DFT results

Calculations on Ca₂AuGa in Amm2, No. 38 with r²SCAN yield an unscreened Drude plasma energy of 4.58 eV, an unscreened plasma energy (minimum over polarisation directions) of 3.28 eV, an energy of the lowest-lying plasmon of 11.49 eV, a LSPR quality factor −ε′/ε″ (λ = 633 nm) of 0.66, a solar absorptance αs (opaque) of 36 % and a T_vis of a 10 nm film of 45 %.